DFT results

zirconium molybdenum tin telluride Zr2MoSnTe8 (space group P2/m) / WC / net magnetic moment μ: 0.08 μ_B/atom
Sc2ZnPb (space group P4/mmm), +1.5% uniaxial strain along [100] / PET-OMat-S (machine-learned potential) (remark: without LO-TO splitting) / highest Γ-point phonon frequency: 215 cm⁻¹